DFT results

| Formula | Space group | Case | Method | Remark | Result |
|---|---|---|---|---|---|
| YSc$_{2}$N$_{3}$ | P$\bar{3}$m1, no. 164 | +1.6% uniaxial strain along [1-100] | DFT (PBEsol) | - | volume 12 Å³/atom |
| RuPtPdNi | Pmmm, no. 47 | +3% shear strain between [001] and [010] | DFT-LDA | doubtful | mean Fermi velocity 3.076 10⁵ m/s |
| Mn2Fe2PtNi5 | P4mm | +1% uniaxial strain along [001] | DFT (PBE) | - | lattice constant a 2.644 Å; lattice constant c 17.48 Å; density 9.653 g/cm³; mean distance to the nearest neighbour 2.537 Å; shortest distance from Pt to its first shell of neighbours 2.644 Å; longest distance from Pt to its first shell of neighbours 2.672 Å |
| Pb$_{2}$TiVO$_{6}$ | P4/mmm, no. 123 | - | PET-OMat-S (machine-learned potential) | - | lowest optical phonon at the zone centre (negative if imaginary) -164.3 cm⁻¹ |